| crystal | symmetry | case | method | lowest optical phonon at the zone centre (negative if imaginary) [cm⁻¹] |
|---|---|---|---|---|
| CaNi2AgZn2 | P-3m1 | - | r²SCAN | 91.30 |
| rhombohedral W2TiSi2C5 | R3m, No. 160 | under uniaxial strain of +2% in the [0001] direction | PET-MAD-S 1.6 (machine-learned potential) | 58.48 |